Calculated properties

compound  symmetry  method  volume [Å³ per atom]
B20 iron monosilicide  -  PET-MAD-S 1.6 (machine-learned potential)  10.7
Pb₂S₃Sn  P3̄m1  PET-OMat-S (machine-learned potential)  26.3
N₆SnTi₅  C2/m  GFN1-xTB (tight binding)  9.0
CaSrSn2O6  Amm2  rigid-ion Morse (force field)  13.2